First-principles data

SrLi₂Ni (Cmcm) was studied in HSE06, where its heat of formation equals 0.07 eV atom⁻¹.
Within HSE06, CrGa3 (I4/mmm) (remark: not the ground state; doubtful) is found to have a heat of formation of -0.01 eV atom⁻¹.
Within LDA, InScN₂ (P3̄m1) (ordered P3̄m1 structure with 25% unlike-atom pairs) (remark: doubtful: it includes the strain energy of another functional's geometry) is found to have a heat of formation of -1.30 eV atom⁻¹.
Within MACE-MPA-0 (machine-learned potential), Cd₃MgS₂Se₂ (R3̄m) is found to have a heat of formation of -0.67 eV atom⁻¹.
TiPt2Al (Fm-3m) was studied in PBEsol, where its heat of formation equals -0.93 eV atom⁻¹.
Within revTPSS, Ni₂ZnSi₂ (C2/m) (remark: doubtful: it includes the strain energy of another functional's geometry) is found to have a heat of formation of -0.28 eV atom⁻¹.
V₂C (I4/mcm) was studied in LDA (remark: doubtful: it includes the strain energy of another functional's geometry), where its heat of formation equals -0.41 eV atom⁻¹. Experiment gives V2C (phase not stated) a formation enthalpy of -147.4 kJ/mol.
Ti₄N₂O₅ (I4cm) was studied in MACE-MPA-0 (machine-learned potential), where its heat of formation equals -2.56 eV atom⁻¹.